| Compound | Space group | Case | Theory | Net spin on all the Cr atoms [electrons] | Net spin on all the Ga atoms [electrons] | Net spin on all the N atoms [electrons] |
|---|---|---|---|---|---|---|
| wurtzite GaN | P63mc | Cr on Ga's site, charge +1, spin 1, about C3v symmetry | r2SCAN on HSE06 geometries | 1.94 | 0.10 | -0.04 |